{"compound": "HfNF", "space_group": "P2₁/c", "method": "Boltzmann equation in r²SCAN", "off-diagonal fraction κOD/κL at room temperature (BTE, r2SCAN) [%]": 7.19, "anisotropy factor κ_lat(max)/κ_lat(min) at room temperature from the BTE with the r2SCAN meta-GGA": 2.29, "lattice thermal conductivity along the least conductive direction at room temperature (BTE, r2SCAN) [W m⁻¹ K⁻¹]": 3.61, "average phonon linewidth-to-frequency ratio at room temperature from the Boltzmann transport equation with r2SCAN [%]": 2.54, "average lattice thermal conductivity at room temperature (r2SCAN) [W m⁻¹ K⁻¹]": 6.13}
{"compound": "Ca2Ga2O5", "space_group": "Pbca", "method": "Boltzmann equation in r²SCAN", "off-diagonal fraction κOD/κL at room temperature (BTE, r2SCAN) [%]": 30.03, "average phonon linewidth-to-frequency ratio at room temperature from the Boltzmann transport equation with r2SCAN [%]": 3.09}
{"compound": "Ni3In7", "space_group": "Im-3m", "method": "Boltzmann equation in r²SCAN", "off-diagonal fraction κOD/κL at room temperature (BTE, r2SCAN) [%]": 11.95, "mode-averaged phonon linewidth normalized by frequency at room temperature with the r2SCAN meta-GGA [%]": 3.8}
{"compound": "BaTa₈O₁₄", "space_group": "Pbam", "method": "Boltzmann equation in r²SCAN", "off-diagonal fraction κOD/κL at room temperature (BTE, r2SCAN) [%]": 3.61, "anisotropy factor κ_lat(max)/κ_lat(min) at room temperature from the BTE with the r2SCAN meta-GGA": 1.62, "lattice thermal conductivity along the least conductive direction at room temperature (BTE, r2SCAN) [W m⁻¹ K⁻¹]": 7.18, "average phonon linewidth-to-frequency ratio at room temperature from the Boltzmann transport equation with r2SCAN [%]": 0.96, "lattice thermal conductivity (κxx + κyy + κzz)/3 at room temperature (r2SCAN, BTE) [W m⁻¹ K⁻¹]": 9.53}